According to HSE06, YbOBr (P4/nmm) has a calculated least direct gap of 3.61 eV. At the r2SCAN level, La₅Si₂BO₁₃ (Pm) shows a r2SCAN gap without the coupling of 4.88 eV. According to r2SCAN, BaNbF6 (R-3m) has a volume of 23.9 Å³ per atom. According to r2SCAN, Sr4InGe3 (Pmm2) has a mean interband ε2 from 800 to 2500 nm of 8.0. According to r2SCAN+rVV10, SnGeSe₃ (P2₁/c) has a field gradient Vzz (Sn) of -10.5 ×10²¹ V/m², a field gradient's asymmetry (Sn) of 0.26, a field gradient Vzz (Ge) of 2.58 ×10²¹ V/m², a field gradient's asymmetry (Ge) of 0.60, a quadrupole coupling size (Ge) of 12.2 MHz and a highest NQR line (Ge) of 1.98 MHz. At the r2SCAN level, Al₈Ni₄Hf (I4/mmm) shows an interband ε2 (3 eV) of 14 and an interband ε2 (5 eV) of 13. At the r2SCAN+rVV10 level, GaCa₃Na₃Sb₄ (P6₃mc) shows an electrons per atom (filled shells, Ga 4s) of 1.1, a band centre from the valence band top (filled shells, Ga 4s) of -7.42 eV, an electrons per atom (filled shells, Ga 4p) of 2.3, an electrons per atom (filled shells, Sb 5s) of 1.7, a band centre from the valence band top (filled shells, Sb 5s) of -8.89 eV and an electrons per atom (filled shells, Sb 5p) of 4.5. At the r2SCAN level, Ti₄Rb₂H₃F₂₁ (P-1) shows an elastic constant (C45) of 1.1 GPa, an elastic constant (C46) of 2.9 GPa and an elastic constant (C56) of 1.9 GPa.